CaGeSe2 (Pm) was studied in r²SCAN+rVV10 shifted to the HSE06 gap, where its refractive index at 589 nm (at 25° from a) equals 3.66, its refractive index at 589 nm (at 26° from c) equals 3.70 and its refractive index at 589 nm (along b) equals 4.07. Within r²SCAN shifted to the HSE06 gap, YAg$_{2}$F$_{5}$ (Pnma) is found to have a refractive index at 589 nm (along a) of 1.67, a refractive index at 589 nm (along b) of 1.68 and a refractive index at 589 nm (along c) of 1.68. Within r²SCAN shifted to the HSE06 gap, YAcO₂Se (P4mm, No. 99) is found to have a refractive index at 589 nm (across c) of 2.17 and a refractive index at 589 nm (along c) of 2.18. Within r²SCAN shifted to the HSE06 gap + spin-orbit coupling, Na4MgU3N8 (R-3m) is found to have a refractive index at 589 nm (across c) of 2.84 and a refractive index at 589 nm (along c) of 2.25. TlCu$_{2}$IBr$_{2}$ (P2$_{1}$/m) was studied in r²SCAN+rVV10 shifted to the HSE06 gap, where its refractive index at 589 nm (at 38° from c) equals 2.33, its refractive index at 589 nm (along b) equals 2.37 and its refractive index at 589 nm (at 18° from a) equals 2.40. Within r²SCAN shifted to the HSE06 gap, Li$_{5}$HF$_{4}$ (R$\bar{3}$m) is found to have a refractive index at 589 nm (across c) of 1.50 and a refractive index at 589 nm (along c) of 1.47. Within r²SCAN+rVV10 shifted to the HSE06 gap, C$_{4}$H$_{4}$CuIN$_{2}$S (P$\bar{1}$) is found to have a refractive index at 589 nm (at 32° from a) of 2.15, a refractive index at 589 nm (at 58° from a) of 2.38 and a refractive index at 589 nm (at 6° from c) of 2.55. Within r²SCAN shifted to the HSE06 gap, KNa$_{2}$CuF$_{8}$ (P$\bar{1}$) is found to have a refractive index at 589 nm (along b) of 0.14, a refractive index at 589 nm (perpendicular to the ab plane) of 1.78 and a refractive index at 589 nm (at 9° from a) of 1.93. Within r²SCAN+rVV10 shifted to the HSE06 gap, Sr$_{3}$Th$_{2}$HfP$_{6}$ (C2/m) is found to have a refractive index at 589 nm (perpendicular to the ab plane) of 3.19, a refractive index at 589 nm (along b) of 3.75 and a refractive index at 589 nm (along a) of 3.76. C$_{12}$H$_{22}$B$_{12}$Cl$_{12}$N$_{4}$ (P$\bar{1}$) was studied in r²SCAN+rVV10 shifted to the HSE06 gap, where its refractive index at 589 nm (at 5° from c) equals 1.70, its refractive index at 589 nm (at 34° from b) equals 1.77 and its refractive index at 589 nm (at 18° from a) equals 1.78. Rb(UO$_{2}$)$_{2}$(C$_{2}$O$_{4}$)$_{2}$(OH)·2H$_{2}$O (P2$_{1}$/m) was studied in r²SCAN+U shifted to the HSE06 gap, where its refractive index at 589 nm (along b) equals 1.63, its refractive index at 589 nm (at 41° from a) equals 1.65 and its refractive index at 589 nm (at 35° from c) equals 1.73. Within r²SCAN+rVV10 shifted to the HSE06 gap, C$_{22}$H$_{15}$ClN$_{2}$ (P$\bar{1}$) is found to have a refractive index at 589 nm (at 40° from c) of 1.77, a refractive index at 589 nm (at 50° from a) of 2.03 and a refractive index at 589 nm (at 39° from b) of 2.10. Within r²SCAN shifted to the HSE06 gap, CaZnPF (P4/nmm) is found to have a refractive index at 589 nm (across c) of 2.90 and a refractive index at 589 nm (along c) of 2.62. AgAs$_{3}$S$_{5}$ (C2/m) was studied in r²SCAN shifted to the HSE06 gap, where its refractive index at 589 nm (at 32° from c) equals 3.68, its refractive index at 589 nm (at 40° from a) equals 4.52 and its refractive index at 589 nm (along b) equals 5.27. Within r²SCAN+rVV10 shifted to the HSE06 gap, CaBiInCl$_{6}$ (P$\bar{3}$1c) is found to have a refractive index at 589 nm (across c) of 2.03 and a refractive index at 589 nm (along c) of 2.02. Li$_{3}$Tl$_{2}$I$_{5}$ (C2/m) was studied in r²SCAN shifted to the HSE06 gap + spin-orbit coupling, where its refractive index at 589 nm (at 24° from c) equals 2.28, its refractive index at 589 nm (along b) equals 2.31 and its refractive index at 589 nm (at 52° from a) equals 2.32. Within r²SCAN+rVV10 shifted to the HSE06 gap, Rb$_{2}$LiCuCl$_{4}$ (Fddd) is found to have a refractive index at 589 nm (along a) of 1.67, a refractive index at 589 nm (along b) of 1.67 and a refractive index at 589 nm (along c) of 1.66. C$_{14}$H$_{17}$ClN$_{2}$OS$_{2}$ (P$\bar{1}$) was studied in r²SCAN+rVV10 shifted to the HSE06 gap, where its refractive index at 589 nm (at 18° from a) equals 1.74, its refractive index at 589 nm (at 39° from b) equals 1.81 and its refractive index at 589 nm (at 52° from c) equals 2.05. AgGa$_{5}$Se$_{8}$ (C2) was studied in r²SCAN shifted to the HSE06 gap, where its refractive index at 589 nm (at 19° from c) equals 2.87, its refractive index at 589 nm (at 19° from a) equals 2.92 and its refractive index at 589 nm (along b) equals 2.94. Within r²SCAN+rVV10 shifted to the HSE06 gap, K3GaTe3 (P21/c) is found to have a refractive index at 589 nm (along b) of 2.38, a refractive index at 589 nm (at 56° from a) of 2.39 and a refractive index at 589 nm (at 19° from c) of 2.45. SrWON2 (P1) was studied in r²SCAN shifted to the HSE06 gap, where its refractive index at 589 nm (at 25° from b) equals 2.97, its refractive index at 589 nm (at 53° from c) equals 3.03 and its refractive index at 589 nm (at 48° from a) equals 3.37. Cs2V2O(PO4)2 (P-1) was studied in r²SCAN+U shifted to the HSE06 gap, where its refractive index at 589 nm (at 35° from a) equals 1.64, its refractive index at 589 nm (at 51° from c) equals 1.67 and its refractive index at 589 nm (at 24° from b) equals 1.74. Within r²SCAN+rVV10 shifted to the HSE06 gap, Tl$_{2}$BiPuS$_{4}$ (P2/m) is found to have a refractive index at 589 nm (at 12° from c) of 3.25, a refractive index at 589 nm (at 30° from a) of 3.32 and a refractive index at 589 nm (along b) of 3.34. Within r²SCAN+U shifted to the HSE06 gap, ordered Sr$_{2}$FeW$_{0.2}$Mo$_{0.8}$O$_{6}$ (P$\bar{1}$) is found to have a refractive index at 589 nm (along b) of 1.61, a refractive index at 589 nm (at 38° from a) of 2.03 and a refractive index at 589 nm (at 31° from c) of 2.13. Within r²SCAN shifted to the HSE06 gap, Na$_{4}$TmSc$_{3}$Se$_{8}$ (R$\bar{3}$m) is found to have a refractive index at 589 nm (across c) of 2.75 and a refractive index at 589 nm (along c) of 2.47. Within r²SCAN shifted to the HSE06 gap, KNaNbOF$_{5}$ (P4/nmm) is found to have a refractive index at 589 nm (across c) of 1.45 and a refractive index at 589 nm (along c) of 1.59. C$_{26}$H$_{32}$N$_{2}$NiO$_{2}$S$_{4}$ (P$\bar{1}$) was studied in r²SCAN+rVV10 shifted to the HSE06 gap, where its refractive index at 589 nm (at 44° from c) equals 1.60, its refractive index at 589 nm (at 23° from a) equals 1.91 and its refractive index at 589 nm (at 45° from b) equals 1.96. Within r²SCAN+rVV10 shifted to the HSE06 gap, Rb$_{2}$CuVS$_{4}$ (Fddd) is found to have a refractive index at 589 nm (along a) of 2.72, a refractive index at 589 nm (along b) of 2.41 and a refractive index at 589 nm (along c) of 2.33. Within r²SCAN shifted to the HSE06 gap, KBaSbO$_{4}$ (I4mm) is found to have a refractive index at 589 nm (across c) of 1.88 and a refractive index at 589 nm (along c) of 1.92. ordered Rb$_{0.5}$K$_{0.5}$PbAs (P3m1) was studied in r²SCAN shifted to the HSE06 gap + spin-orbit coupling, where its refractive index at 589 nm (across c) equals 3.90 and its refractive index at 589 nm (along c) equals 2.82. Within r²SCAN+rVV10 shifted to the HSE06 gap, LiTeO$_{2}$Cl (P2$_{1}$/m) is found to have a refractive index at 589 nm (at 49° from a) of 1.94, a refractive index at 589 nm (along b) of 2.08 and a refractive index at 589 nm (at 26° from c) of 2.25. FrBaSbS$_{4}$ (P2$_{1}$/m) was studied in r²SCAN+rVV10 shifted to the HSE06 gap, where its refractive index at 589 nm (at 49° from c) equals 2.14, its refractive index at 589 nm (along b) equals 2.18 and its refractive index at 589 nm (at 31° from a) equals 2.21.